Relaxed structures from a DFT study of interstitial O in MgO (Fm-3m)

They can include metastable forms, forms that only their symmetry keeps from distorting, and reference structures, such as a clean host or a free molecule. Many lattices were held, and may come from another functional. Learned potentials proposed many of the starting structures, and made any amorphous part.

A supercell with the defect (39 Mg and 40 O atoms, charge +1, net moment 1 μB), relaxed in r2SCAN:
79
Lattice="-6.3057 4.2038 -6.3057 4.2038 6.3057 -6.3057 6.3057 -4.2038 -6.3057" pbc="T T T"
O 4.248 6.26 -16.813
Mg 2.097 4.173 -14.691
O 4.195 4.199 -14.712
Mg 6.285 4.204 -14.738
O 2.106 6.261 -14.668
Mg 4.214 6.295 -14.701
O 6.267 4.207 -12.651
O -0.019 2.093 -12.596
Mg 2.11 2.091 -12.617
O 4.206 2.104 -12.607
Mg 6.306 2.105 -12.614
O 8.408 2.11 -12.602
Mg -0.01 4.199 -12.609
O 2.09 4.188 -12.601
Mg 4.181 4.207 -12.623
O 0.001 6.309 -12.605
Mg 2.099 6.282 -12.58
O 4.196 6.305 -12.604
Mg -0.015 8.41 -12.593
Mg 2.123 -0.021 -10.508
O 4.21 0.01 -10.509
Mg 6.289 -0.011 -10.509
O 8.404 -0.044 -10.51
Mg 8.417 1.912 -10.526
Mg 0.148 2.081 -10.5
O 2.132 2.095 -10.507
Mg 4.204 2.1 -10.511
O 6.33 2.124 -10.512
O -0.023 4.179 -10.504
Mg 2.103 4.203 -10.505
O 4.175 4.207 -10.509
Mg 6.159 4.223 -10.516
Mg -2.11 4.391 -10.49
O -2.097 6.347 -10.505
Mg 0.018 6.314 -10.507
O 2.097 6.293 -10.506
Mg -2.083 8.394 -10.508
O 0.007 8.4 -10.51
O -1.799 1.681 -10.064
O 4.204 -2.107 -8.458
Mg 6.322 -2.107 -8.423
O 2.111 -0.002 -8.411
Mg 4.208 0.02 -8.435
O 6.306 -0.006 -8.411
O 0.04 2.096 -8.365
Mg 2.126 2.096 -8.392
O 4.217 2.115 -8.415
Mg 6.317 2.104 -8.407
Mg -4.208 4.206 -8.407
O -2.101 4.193 -8.415
Mg 0.001 4.198 -8.402
O 2.101 4.198 -8.409
Mg 4.197 4.212 -8.398
O 6.326 4.21 -8.421
O -4.201 6.3 -8.4
Mg -2.097 6.32 -8.384
O 0.001 6.301 -8.41
Mg 2.1 6.281 -8.426
O 4.198 6.305 -8.404
Mg -2.102 2.123 -8.203
Mg 4.206 -2.125 -6.507
Mg 2.093 0.008 -6.314
O 4.201 0.041 -6.348
O -2.101 2.104 -6.253
Mg 0.022 2.099 -6.277
O 2.112 2.104 -6.304
Mg 4.21 2.13 -6.324
Mg -6.299 4.199 -6.304
O -4.196 4.201 -6.306
Mg -2.098 4.226 -6.285
O 0 4.206 -6.3
Mg 2.098 4.186 -6.326
O 4.202 4.207 -6.31
O 3.903 -1.684 -4.646
Mg -0.02 0.019 -4.202
O 2.059 0.043 -4.203
Mg -2.101 2.101 -4.203
O -0.005 2.107 -4.2
Mg 2.084 2.113 -4.202

A supercell with the defect (39 Mg and 40 O atoms, charge +1, net moment 1 μB), relaxed in HSE06:
79
Lattice="-6.3057 4.2038 -6.3057 4.2038 6.3057 -6.3057 6.3057 -4.2038 -6.3057" pbc="T T T"
O 4.231 6.278 -16.813
Mg 2.096 4.179 -14.685
O 4.195 4.201 -14.713
Mg 6.281 4.206 -14.736
O 2.106 6.263 -14.668
Mg 4.206 6.297 -14.7
O -0.023 2.093 -12.591
Mg 2.112 2.092 -12.618
O 4.208 2.104 -12.607
Mg 6.307 2.105 -12.615
O 8.407 2.112 -12.6
Mg -0.015 4.2 -12.611
O 2.089 4.183 -12.597
Mg 4.184 4.208 -12.626
O 6.279 4.205 -12.638
O 0.001 6.311 -12.604
Mg 2.098 6.276 -12.586
O 4.199 6.304 -12.603
Mg -0.017 8.41 -12.591
O 8.403 -0.053 -10.512
Mg 2.122 -0.021 -10.506
O 4.211 0.01 -10.508
Mg 6.287 -0.017 -10.508
Mg 8.413 1.887 -10.524
Mg 0.164 2.084 -10.496
O 2.135 2.094 -10.506
Mg 4.203 2.098 -10.509
O 6.331 2.126 -10.513
O -0.024 4.177 -10.503
Mg 2.104 4.205 -10.507
O 4.171 4.209 -10.51
Mg 6.143 4.219 -10.52
Mg -2.106 4.416 -10.493
Mg 0.02 6.32 -10.508
O 2.096 6.293 -10.507
O -2.096 6.355 -10.504
Mg -2.083 8.396 -10.507
O 0.003 8.405 -10.509
O -1.867 1.672 -10.074
O 4.204 -2.108 -8.464
Mg 6.324 -2.107 -8.424
O 2.108 -0.002 -8.413
Mg 4.209 0.027 -8.43
O 6.306 -0.008 -8.412
O 0.027 2.098 -8.378
Mg 2.123 2.095 -8.39
O 4.218 2.12 -8.419
Mg 6.322 2.103 -8.405
Mg -4.205 4.203 -8.406
O -2.1 4.191 -8.416
Mg 0 4.198 -8.401
O 2.099 4.198 -8.409
Mg 4.195 4.21 -8.398
O 6.33 4.21 -8.425
O -4.2 6.297 -8.4
Mg -2.097 6.324 -8.383
O 0.001 6.302 -8.411
Mg 2.1 6.279 -8.428
O 4.199 6.305 -8.406
Mg -2.094 2.117 -8.187
Mg 4.198 -2.119 -6.523
Mg 2.101 0.005 -6.316
O 4.202 0.04 -6.347
Mg 0.026 2.097 -6.28
O 2.112 2.102 -6.303
Mg 4.211 2.124 -6.33
Mg -6.302 4.202 -6.305
O -4.198 4.202 -6.305
Mg -2.098 4.227 -6.282
O 0.001 4.205 -6.3
Mg 2.099 4.183 -6.328
O 4.201 4.209 -6.31
O -2.1 2.105 -6.246
O 3.97 -1.676 -4.635
Mg -0.019 0.018 -4.204
O 2.077 0.025 -4.203
Mg -2.101 2.1 -4.202
O -0.002 2.102 -4.201
Mg 2.084 2.111 -4.203

A supercell with the defect (39 Mg and 40 O atoms, charge +1, net moment 1 μB), relaxed in PBEsol:
79
Lattice="-6.3057 4.2038 -6.3057 4.2038 6.3057 -6.3057 6.3057 -4.2038 -6.3057" pbc="T T T"
O 4.248 6.261 -16.813
Mg 2.097 4.173 -14.692
O 4.194 4.199 -14.713
Mg 6.285 4.204 -14.739
O 2.106 6.26 -14.667
Mg 4.213 6.296 -14.702
O 6.266 4.207 -12.653
O -0.018 2.093 -12.597
Mg 2.109 2.091 -12.617
O 4.206 2.105 -12.607
Mg 6.305 2.105 -12.615
O 8.408 2.109 -12.603
Mg -0.01 4.199 -12.609
O 2.089 4.188 -12.6
Mg 4.181 4.207 -12.623
O 0.001 6.309 -12.605
Mg 2.1 6.283 -12.58
O 4.196 6.305 -12.604
Mg -0.016 8.411 -12.593
Mg 2.123 -0.02 -10.508
O 4.21 0.009 -10.51
Mg 6.29 -0.011 -10.509
O 8.404 -0.046 -10.51
Mg 8.414 1.913 -10.528
Mg 0.142 2.082 -10.5
O 2.132 2.095 -10.507
Mg 4.205 2.1 -10.512
O 6.328 2.122 -10.512
O -0.021 4.181 -10.504
Mg 2.102 4.203 -10.504
O 4.175 4.207 -10.509
Mg 6.165 4.221 -10.516
Mg -2.107 4.39 -10.488
O -2.097 6.349 -10.505
Mg 0.018 6.314 -10.507
O 2.097 6.294 -10.506
Mg -2.084 8.395 -10.508
O 0.006 8.4 -10.51
O -1.799 1.676 -10.063
O 4.205 -2.107 -8.46
Mg 6.322 -2.108 -8.423
O 2.111 -0.002 -8.412
Mg 4.208 0.02 -8.435
O 6.307 -0.006 -8.411
O 0.041 2.096 -8.363
Mg 2.126 2.096 -8.393
O 4.218 2.115 -8.415
Mg 6.317 2.105 -8.407
Mg -4.208 4.206 -8.407
O -2.101 4.195 -8.413
Mg 0.002 4.198 -8.401
O 2.101 4.198 -8.409
Mg 4.198 4.212 -8.399
O 6.325 4.21 -8.419
O -4.2 6.299 -8.4
Mg -2.098 6.32 -8.384
O 0.001 6.301 -8.41
Mg 2.1 6.281 -8.425
O 4.198 6.305 -8.404
Mg -2.103 2.123 -8.205
Mg 4.206 -2.126 -6.505
Mg 2.094 0.006 -6.314
O 4.202 0.042 -6.349
O -2.101 2.104 -6.251
Mg 0.022 2.098 -6.277
O 2.112 2.103 -6.303
Mg 4.21 2.129 -6.324
Mg -6.299 4.199 -6.304
O -4.196 4.201 -6.306
Mg -2.098 4.226 -6.285
O 0 4.206 -6.3
Mg 2.099 4.187 -6.326
O 4.201 4.207 -6.31
O 3.902 -1.679 -4.647
Mg -0.02 0.017 -4.202
O 2.059 0.042 -4.203
Mg -2.101 2.1 -4.202
O -0.005 2.106 -4.2
Mg 2.085 2.112 -4.202

A supercell with the defect (39 Mg and 40 O atoms, charge +1, net moment 1 μB), relaxed in RPBE:
79
Lattice="-6.3057 4.2038 -6.3057 4.2038 6.3057 -6.3057 6.3057 -4.2038 -6.3057" pbc="T T T"
O 4.249 6.26 -16.814
Mg 2.097 4.173 -14.692
O 4.194 4.2 -14.713
Mg 6.285 4.204 -14.739
O 2.105 6.258 -14.665
Mg 4.213 6.297 -14.703
O 6.265 4.206 -12.654
O -0.017 2.094 -12.597
Mg 2.109 2.09 -12.617
O 4.206 2.105 -12.607
Mg 6.305 2.105 -12.615
O 8.408 2.108 -12.604
Mg -0.01 4.199 -12.61
O 2.088 4.188 -12.6
Mg 4.18 4.207 -12.623
O 0.001 6.309 -12.605
Mg 2.1 6.284 -12.58
O 4.196 6.305 -12.604
Mg -0.016 8.41 -12.594
Mg 2.124 -0.019 -10.509
O 4.21 0.009 -10.51
Mg 6.29 -0.011 -10.509
O 8.404 -0.047 -10.51
Mg 8.413 1.912 -10.529
Mg 0.143 2.084 -10.502
O 2.133 2.095 -10.507
Mg 4.206 2.1 -10.512
O 6.328 2.122 -10.512
O -0.021 4.181 -10.504
Mg 2.101 4.203 -10.504
O 4.174 4.208 -10.508
Mg 6.164 4.219 -10.514
Mg -2.106 4.391 -10.487
O -2.097 6.349 -10.505
Mg 0.017 6.313 -10.507
O 2.097 6.294 -10.506
Mg -2.084 8.396 -10.508
O 0.007 8.4 -10.511
O -1.795 1.675 -10.06
O 4.204 -2.106 -8.461
Mg 6.323 -2.108 -8.422
O 2.111 -0.002 -8.412
Mg 4.208 0.019 -8.436
O 6.307 -0.006 -8.411
O 0.042 2.097 -8.362
Mg 2.127 2.095 -8.393
O 4.219 2.115 -8.416
Mg 6.317 2.104 -8.406
Mg -4.209 4.206 -8.406
O -2.101 4.195 -8.412
Mg 0.002 4.198 -8.401
O 2.101 4.198 -8.409
Mg 4.198 4.212 -8.399
O 6.324 4.209 -8.419
O -4.2 6.299 -8.4
Mg -2.098 6.32 -8.384
O 0.001 6.301 -8.411
Mg 2.1 6.281 -8.424
O 4.198 6.306 -8.403
Mg -2.104 2.125 -8.204
Mg 4.208 -2.127 -6.507
O 4.202 0.044 -6.351
Mg 2.094 0.006 -6.313
Mg 0.022 2.098 -6.277
O 2.113 2.103 -6.303
Mg 4.21 2.13 -6.323
Mg -6.299 4.199 -6.304
O -4.196 4.201 -6.307
Mg -2.098 4.226 -6.286
O 0 4.206 -6.3
Mg 2.099 4.187 -6.326
O 4.201 4.208 -6.31
O -2.101 2.104 -6.249
O 3.898 -1.678 -4.65
Mg -0.021 0.017 -4.201
O 2.058 0.043 -4.202
Mg -2.101 2.1 -4.202
O -0.005 2.106 -4.2
Mg 2.085 2.111 -4.202
